DFT results

MoCl4 + H2 → MoH2Cl4 (gas phase, oxidative addition); r²SCAN-D4//ωB97X-D3(BJ) (remark: the same calculation in ωB97M-V missed its lab check on activation energies; part of the path wasn't followed, so the barrier may be higher); H(TS) − ΣH(isolated reactants) at 298 K for the singlet path: 179.1 kJ/mol
reaction Ir(CH2CHCH2)(CO)3(g) + SiH4(g) → Ir(SiH3)(CO)3(g) + CH3CHCH2(g); r²SCAN-D4//ωB97X-D3(BJ) (remark: not checked against measurements; part of the path wasn't followed, so the barrier may be higher; one step's saddle wasn't found in DFT); enthalpy change at 298 K from the separated reactants to the singlet activated complex of step 2 of 2: 55.9 kJ/mol